Calculated properties

LDA gives the YB(100) surface (Cmcm, #63) (t_film = 7.0 Å) a workfunction of 3.97 eV.
r2SCAN gives a (100) film of LaTi2Ga4 (about 14 Å thick (on the ordered crystal's own axes), with In for the outermost Ga) a workfunction of 4.14 eV.
PBEsol predicts that the Cr2Fe5(101) surface (I4/mmm, #139) (t_film = 8.4 Å) (remark: doubtful) has a workfunction of 4.20 eV.
SOGGA predicts that the (100) surface of PuPt2Si2 (P4/nmm) (4.2 Å film) (remark: not the ground state) has a workfunction of 4.29 eV.
LDA predicts that the (100) surface of ScPd2Cu (I4/mmm) (4.0 Å film) has a workfunction of 4.04 eV.
HSE06 predicts that a freestanding sheet of Ag2TcBr6 (R-3, #148) (number of layers: 2) (remark: doubtful: the cells may be in different spin or electronic states, so their differences needn't come from the stated change) has a workfunction of 6.38 eV.
r2SCAN predicts that a slab cut parallel to the (100) plane of V3Mo (approx. thickness: 9 Å, orientation: {100} (parent cubic basis), substitution: Cr for outermost V) (remark: doubtful) has a workfunction of 3.64 eV.
HSE06 predicts that a freestanding sheet of GeBiGaTe4 (C2/m, #12) (1L) has a workfunction of 5.14 eV.